Calculated properties

Calculations on MgAuZn4 (space group F-43m) with r²SCAN yield a unscreened plasma energy of free electrons of 5.76 eV, a lowest plasmon of 12.29 eV, a plasmonic quality −ε1/ε2 at 633 nm of 0.37, a sunlight absorbed by an opaque piece of 31 %, a daylight through a 10 nm film of 9 % and a mean interband ε2 from 800 to 2500 nm of 33.
With r²SCAN, we obtain for tetragonal BaSrCa₂Pt (space group #123) a unscreened plasma energy of free electrons of 2.97 eV, a lowest plasmon of 7.13 eV, a plasmonic quality −ε1/ε2 at 633 nm of 0.88, a sunlight absorbed by an opaque piece of 42 %, a daylight through a 10 nm film of 54 % and a width of hyperbolic range of 0.00 eV.
Calculations on monoclinic Y₆CO₅ (space group #12) with r²SCAN yield a unscreened plasma energy of free electrons of 5.48 eV, a least unscreened plasma energy over polarisations of 5.33 eV, a lowest plasmon of 2.80 eV, a width of clear window above plasmon of 0.09 eV, a plasmonic quality −ε1/ε2 at 633 nm of 5.3 and a sunlight absorbed by an opaque piece of 22 %.
With r²SCAN, we obtain for orthorhombic Zr₃RhPt₂In₂Al (space group #38) a unscreened plasma energy of free electrons of 2.98 eV, a least unscreened plasma energy over polarisations of 1.02 eV, a lowest plasmon of 14.59 eV, a sunlight absorbed by an opaque piece of 47 %, a daylight through a 10 nm film of 18 % and a width of hyperbolic range of 0.41 eV.
With r²SCAN, we obtain for tetragonal Ti₂CoIr₂AuAl₂ (space group #115) a unscreened plasma energy of free electrons of 3.47 eV, a least unscreened plasma energy over polarisations of 3.38 eV, a lowest plasmon of 18.51 eV, a sunlight absorbed by an opaque piece of 51 %, a daylight through a 10 nm film of 27 % and a width of hyperbolic range of 0.00 eV.
Calculations on orthorhombic Y₂ScZn₂ (space group #71) with r²SCAN yield a unscreened plasma energy of free electrons of 3.32 eV, a least unscreened plasma energy over polarisations of 2.26 eV, a lowest plasmon of 12.80 eV, a plasmonic quality −ε1/ε2 at 633 nm of 0.30, a sunlight absorbed by an opaque piece of 44 % and a daylight through a 10 nm film of 40 %.
With r²SCAN, we obtain for tetragonal Ti₂Cu₂Zn (space group #139) a unscreened plasma energy of free electrons of 4.71 eV, a least unscreened plasma energy over polarisations of 4.30 eV, a lowest plasmon of 14.17 eV, a plasmonic quality −ε1/ε2 at 633 nm of 0.26, a sunlight absorbed by an opaque piece of 38 % and a daylight through a 10 nm film of 18 %.
With r²SCAN, we obtain for tetragonal MgAg₂Zn₂ (space group #127) a unscreened plasma energy of free electrons of 6.24 eV, a least unscreened plasma energy over polarisations of 5.92 eV, a lowest plasmon of 10.77 eV, a plasmonic quality −ε1/ε2 at 633 nm of 0.72, a sunlight absorbed by an opaque piece of 25 % and a daylight through a 10 nm film of 13 %.
Calculations on cubic LiPtAl₂ (space group #225) with r²SCAN yield a unscreened plasma energy of free electrons of 7.14 eV, a lowest plasmon of 2.28 eV, a width of clear window above plasmon of 0.24 eV, a plasmonic quality −ε1/ε2 at 633 nm of 3.6, a sunlight absorbed by an opaque piece of 30 % and a daylight through a 10 nm film of 85 %.
With r²SCAN, we obtain for Mg4Zn3 (space group R-3) a unscreened plasma energy of free electrons of 7.12 eV, a least unscreened plasma energy over polarisations of 7.05 eV, a lowest plasmon of 11.57 eV, a plasmonic quality −ε1/ε2 at 633 nm of 1.3, a sunlight absorbed by an opaque piece of 14 % and a daylight through a 10 nm film of 16 %.
With r²SCAN, we obtain for tetragonal AcAg₂Ge₂ (space group #139) a unscreened plasma energy of free electrons of 4.41 eV, a least unscreened plasma energy over polarisations of 4.33 eV, a lowest plasmon of 12.93 eV, a sunlight absorbed by an opaque piece of 48 %, a daylight through a 10 nm film of 36 % and a width of hyperbolic range of 0.00 eV.
With r²SCAN, we obtain for ScAg2Au (space group I-4m2) a unscreened plasma energy of free electrons of 4.89 eV, a least unscreened plasma energy over polarisations of 3.99 eV, a lowest plasmon of 9.59 eV, a plasmonic quality −ε1/ε2 at 633 nm of 0.23, a sunlight absorbed by an opaque piece of 40 % and a daylight through a 10 nm film of 40 %.